Computed values

Within ωB97M-V/SMD//B3LYP-D4, the cleavage of the Si–H bond in the SiH(GeH3)2–H cluster model of SiGe by OH⁻ in aqueous solution (3 additional explicit water molecules, 1 M etchant, associative mechanism) (remark: this method missed its lab check; the change with temperature is unreliable) is found to have a Gibbs energy barrier at 80 °C (largest rise from the reactants or any minimum reached first) of 81.9 kJ/mol and a log10 of the Eyring rate per bond in s⁻¹ (80 °C, 1 mol/L of etchant) of 0.7. Within ωB97M-V/SMD//B3LYP-D4, the aqueous cleavage of the Si-Cl bond of Si(OSiH3)(OH)2-Cl (a cluster model of SiO2 with leftover Cl) by HF (3 further explicit waters, etchant at 1 mol/L, associative path) (remark: this method missed its lab check; the change with temperature is unreliable) is found to have a Gibbs energy barrier at 80 °C (largest rise from the reactants or any minimum reached first) of 53.6 kJ/mol and a log10 of the Eyring rate per bond in s⁻¹ (80 °C, 1 mol/L of etchant) of 4.9.